First-principles data

When a surface Zr atom (bonded to 6 O, and to I of the adsorbate; 1.4 Å below the adsorbate-free surface's top heavy atom; one of 4 alike) beside reacted TiI4 (split into I3Ti (on O and Zr) and I (on Zr)) on pristine (-111) facet of m-ZrO2 (at a coverage of 0.75/nm²) is calculated with PBEsol ΔSCF on r2SCAN+rVV10 geometries (remark: its lab check passed, but had no case like this; its calibration, in a metal, may not carry over; other products may be lower; less sure for a transition metal in a compound), the binding energy Eb of the zirconium 3d5/2 level with respect to the vacuum level of the surface without adsorbates (calibrated to one measured line) is 186.44 eV.